{"compound": "RhY3Si3", "space_group": "No. 2", "system": "neutral yttrium interstitial, 28-atom supercell, referenced to the pure elements", "method": "r2SCAN+SOC", "remark": "doubtful: it includes the strain energy of another functional's geometry", "formation energy [eV]": 4.28}
{"compound": "PtLa4SeS2", "space_group": "No. 10", "system": "neutral vacancy on the sulfur sublattice (site 1 of 2), 32-atom supercell, referenced to the pure elements", "method": "GAM", "remark": "doubtful: it includes the strain energy of another functional's geometry", "formation energy [eV]": 3.93}